Computed values

Formula; Space group; System; Method; Remark; Result
BaAuN; C2/c; -; TM; doubtful: it includes the strain energy of another functional's geometry; formation energy -0.32 eV per atom
Sb3Se4; R-3m; -3.6% uniaxial strain along [11-20]; vdW-DF; -; calculated bandgap energy 0.00 eV
LiCd2InSe4; I-42m; -; PET-OMAD-S+D3(BJ) (machine-learned potential); without LO-TO splitting; highest optical phonon frequency at Γ 372 cm-1
Hf3NbCN3; Amm2; -; PBEsol; -; electronic density of states near the Fermi level (within about 0.2 eV) 0.299 states/eV per atom